compound, symmetry, system, method, remark, result
the Al adatom on Al/Lu-terminated L12 Al3Lu(100), -, "ideal cut, lowest-energy termination", r2SCAN + transition-state theory with r2SCAN vibrations, this method missed its lab check on pure metals' adatoms, log10 of the defect's own diffusion coefficient in cm²/s at 300 °C -4.8; log10 of the surface mass-transport diffusivity δD in cm³/s at 100 °C (stoichiometric crystal) -27.3; log10 of the surface mass-transport diffusivity δD in cm³/s at 300 °C (stoichiometric crystal) -21.2; log10 of the surface mass-transport diffusivity δD in cm³/s at 400 °C (stoichiometric crystal) -19.5
the Si adatom on Pd/Si-terminated Fe2P-type Pd2Si(10-10), -, "ideal cut, lowest-energy termination", r2SCAN + transition-state theory with r2SCAN vibrations, "this method missed its lab check on pure metals' adatoms; the vibrations may not be converged with the k-points; the crystal distorts easily, so it may depend on the cell; may be far off, as the crystal is nearly unstable", "log10 of the defect's own diffusion coefficient in cm²/s at 300 °C (across [001]) -8.7; log10 of the surface mass-transport diffusivity δD in cm³/s at 100 °C (across [001], stoichiometric crystal) -31.2; log10 of the surface mass-transport diffusivity δD in cm³/s at 300 °C (across [001], stoichiometric crystal) -23.8; log10 of the surface mass-transport diffusivity δD in cm³/s at 400 °C (across [001], stoichiometric crystal) -21.8"
CaSi, Cmcm, Si_Ca-V_Ca pair, PBEsol + transition-state theory with r2SCAN vibrations, the same calculation in r2SCAN missed its lab check on diffusion in compounds; a lower path may exist, log10 of the defect's own diffusion coefficient in cm²/s at 300 °C (along a) -10.4
the Al adatom on Al/Cu-terminated C2/m CuAl(20-1), -, "ideal cut, cell with β = 125°", r2SCAN + transition-state theory with r2SCAN vibrations, "this method missed its lab check on pure metals' adatoms; another, rearranged cut of this plane is lower; this ideal face wouldn't be stable in equilibrium", log10 of the defect's own diffusion coefficient in cm²/s at 300 °C (across [0-10]) -13.2
TiSi2, Fddd, "Ti-site vacancy (V_Ti), lattice parameters ordered a < b < c", r2SCAN + transition-state theory with r2SCAN vibrations, this method missed its lab check on diffusion in compounds, log10 of the defect's own diffusion coefficient in cm²/s at 300 °C (along a) -34.4
AlHf, Cmcm, interstitial Al (Al_i), RPBE + transition-state theory with r2SCAN vibrations, the same calculation in r2SCAN missed its lab check on diffusion in compounds, log10 of the defect's own diffusion coefficient in cm²/s at 300 °C (along b) -13.4
Al3Pt2, P-3m1, Pt-site vacancy (V_Pt), RPBE + transition-state theory with r2SCAN vibrations, the same calculation in r2SCAN missed its lab check on diffusion in compounds, log10 of the defect's own diffusion coefficient in cm²/s at 300 °C (in the basal plane) -22.6
the Si vacancy on Sc/Si-terminated CrB-type ScSi(010), -, "ideal cut, lowest-energy termination", PBEsol + transition-state theory with r2SCAN vibrations, the same calculation in r2SCAN missed its lab check on pure metals' adatoms; uses lower magnetic states in which it wasn't relaxed, "log10 of the defect's own diffusion coefficient in cm²/s at 300 °C (across [001]) -31.0; log10 of the surface mass-transport diffusivity δD in cm³/s at 100 °C (across [001], stoichiometric crystal) -81.0; log10 of the surface mass-transport diffusivity δD in cm³/s at 300 °C (across [001], stoichiometric crystal) -55.4; log10 of the surface mass-transport diffusivity δD in cm³/s at 400 °C (across [001], stoichiometric crystal) -48.3"
Cu vacancy on Al-terminated θ-CuAl2(001), -, "bulk-terminated, minimum-surface-energy termination", PBEsol + transition-state theory with r2SCAN vibrations, the same calculation in r2SCAN missed its lab check on pure metals' adatoms; its lowest form is Al vacancy plus Al on Cu's site, log10 of the defect's own diffusion coefficient in cm²/s at 300 °C -8.3; log10 of the surface mass-transport diffusivity δD in cm³/s at 100 °C (stoichiometric crystal) -30.5; log10 of the surface mass-transport diffusivity δD in cm³/s at 300 °C (stoichiometric crystal) -22.8; log10 of the surface mass-transport diffusivity δD in cm³/s at 400 °C (stoichiometric crystal) -20.7
adsorbed Si atom on Rh/Si-terminated RhSi(101) (MnP type), -, surface atoms repositioned to the most stable arrangement identified in the cell of the ideal termination, r2SCAN + transition-state theory with r2SCAN vibrations, this method missed its lab check on pure metals' adatoms; a lower path may exist, "log10 of the defect's own diffusion coefficient in cm²/s at 300 °C (across [010]) -8.3; log10 of the surface mass-transport diffusivity δD in cm³/s at 100 °C (across [010], stoichiometric crystal) -32.7; log10 of the surface mass-transport diffusivity δD in cm³/s at 300 °C (across [010], stoichiometric crystal) -24.6; log10 of the surface mass-transport diffusivity δD in cm³/s at 400 °C (across [010], stoichiometric crystal) -22.3"
ZrSi2, Cmcm, Si-site vacancy (V_Si), PBEsol + transition-state theory with r2SCAN vibrations, the same calculation in r2SCAN missed its lab check on diffusion in compounds, log10 of the defect's own diffusion coefficient in cm²/s at 300 °C (along a) -11.8
IrSi, Pnma, interstitial Si (Si_i), PBEsol + transition-state theory with r2SCAN vibrations, "the same calculation in r2SCAN missed its lab check on diffusion in compounds; the perfect crystal would probably distort at 0 K; the crystal distorts easily, so it may depend on the cell", log10 of the defect's own diffusion coefficient in cm²/s at 300 °C (along b) -7.2
AlZr3, Pm-3m, Al-site vacancy (V_Al), PBEsol + transition-state theory with r2SCAN vibrations, the same calculation in r2SCAN missed its lab check on diffusion in compounds, log10 of the defect's own diffusion coefficient in cm²/s at 300 °C -19.1
YSi, Cmcm, Si on Y's site paired with one Y vacancy, r2SCAN + transition-state theory with r2SCAN vibrations, this method missed its lab check on diffusion in compounds; a lower path may exist, log10 of the defect's own diffusion coefficient in cm²/s at 300 °C (along a) -16.1
the Pt vacancy on Pt-terminated I4/mmm Pt2Si(101), -, "ideal cut, lowest-energy termination", r2SCAN + transition-state theory with r2SCAN vibrations, this method missed its lab check on pure metals' adatoms; this ideal face wouldn't be stable in equilibrium, log10 of the defect's own diffusion coefficient in cm²/s at 300 °C (along [010]) -10.1
Al2Ca, Fd-3m, interstitial Ca, PBEsol + transition-state theory with r2SCAN vibrations, the same calculation in r2SCAN missed its lab check on diffusion in compounds; its lowest form is Ca on Al's site plus Al interstitial; a lower path may exist, log10 of the defect's own diffusion coefficient in cm²/s at 300 °C -10.7
Mo adatom on Mo/Si-terminated A15 Mo3Si(211), -, "bulk-terminated, minimum-surface-energy termination", r2SCAN + transition-state theory with r2SCAN vibrations, this method missed its lab check on pure metals' adatoms; this ideal face wouldn't be stable in equilibrium, "log10 of the defect's own diffusion coefficient in cm²/s at 300 °C (across [01-1]) -14.7; log10 of the surface mass-transport diffusivity δD in cm³/s at 100 °C (across [01-1], stoichiometric crystal) -41.3; log10 of the surface mass-transport diffusivity δD in cm³/s at 300 °C (across [01-1], stoichiometric crystal) -30.4; log10 of the surface mass-transport diffusivity δD in cm³/s at 400 °C (across [01-1], stoichiometric crystal) -27.3"
surface Al vacancy on Al-terminated Al4Ca(112) (I4/mmm phase), -, "bulk-terminated, minimum-surface-energy termination", PBEsol + transition-state theory with r2SCAN vibrations, the same calculation in r2SCAN missed its lab check on pure metals' adatoms, "log10 of the defect's own diffusion coefficient in cm²/s at 300 °C (along [-110]) -6.9; log10 of the surface mass-transport diffusivity δD in cm³/s at 100 °C (along [-110], stoichiometric crystal) -28.0; log10 of the surface mass-transport diffusivity δD in cm³/s at 300 °C (along [-110], stoichiometric crystal) -20.8; log10 of the surface mass-transport diffusivity δD in cm³/s at 400 °C (along [-110], stoichiometric crystal) -18.8"
ZrSi, Cmcm, Si_Zr-V_Zr pair, RPBE + transition-state theory with r2SCAN vibrations, the same calculation in r2SCAN missed its lab check on diffusion in compounds; a lower path may exist, log10 of the defect's own diffusion coefficient in cm²/s at 300 °C (along a) -24.9
ZrAl3, I4/mmm, "Zr-site vacancy (V_Zr), Strukturbericht D0_23", RPBE + transition-state theory with r2SCAN vibrations, the same calculation in r2SCAN missed its lab check on diffusion in compounds, log10 of the defect's own diffusion coefficient in cm²/s at 300 °C (in the basal plane) -28.9
PdSi, Pnma, Si_Pd-V_Pd pair, r2SCAN + transition-state theory with r2SCAN vibrations, this method missed its lab check on diffusion in compounds; a lower path may exist, log10 of the defect's own diffusion coefficient in cm²/s at 300 °C (along b) -14.6
YAl2, Fd-3m, interstitial Al (Al_i), r2SCAN + transition-state theory with r2SCAN vibrations, this method missed its lab check on diffusion in compounds, log10 of the defect's own diffusion coefficient in cm²/s at 300 °C -4.8
AlRh, Pm-3m, Al-site vacancy (V_Al), PBEsol + transition-state theory with r2SCAN vibrations, the same calculation in r2SCAN missed its lab check on diffusion in compounds, log10 of the defect's own diffusion coefficient in cm²/s at 300 °C -20.0
the Ta adatom on Al-terminated D022 Al3Ta(101), -, "ideal cut, lowest-energy termination", r2SCAN + transition-state theory with r2SCAN vibrations, this method missed its lab check on pure metals' adatoms; its lowest form is Ta on Al's site plus Al adatom; a lower path may exist; this ideal face wouldn't be stable in equilibrium, "log10 of the defect's own diffusion coefficient in cm²/s at 300 °C (across [010]) -23.6; log10 of the surface mass-transport diffusivity δD in cm³/s at 100 °C (across [010], stoichiometric crystal) -45.6; log10 of the surface mass-transport diffusivity δD in cm³/s at 300 °C (across [010], stoichiometric crystal) -33.3; log10 of the surface mass-transport diffusivity δD in cm³/s at 400 °C (across [010], stoichiometric crystal) -29.9"